Computed values

DFT (r2SCAN) run on a-SiO2/a-HfO2 interface with Ge–Mo oxide interlayer (cation ratio 50:50) (remark: a learned potential made the glass) finished: additional thickness = 3.64 Å, ΔE per cation vs. crystalline oxide = 0.161 eV
DFT (r2SCAN) run on a-SiO2/a-HfO2 interface with PbO_x interlayer (remark: a learned potential made the glass) finished: additional thickness = 3.10 Å, ΔE per cation vs. crystalline oxide = -0.447 eV
DFT (r2SCAN) run on a-SiO2/a-HfO2 interface with La–Mg oxide interlayer (cation ratio 50:50) (remark: a learned potential made the glass) finished: additional thickness = 2.19 Å, ΔE per cation vs. crystalline oxide = -0.258 eV
DFT (r2SCAN) run on a-SiO2/a-HfO2 interface with Al–Po oxide interlayer (cation ratio 75:25) (remark: a learned potential made the glass) finished: additional thickness = 2.23 Å, ΔE per cation vs. crystalline oxide = 0.273 eV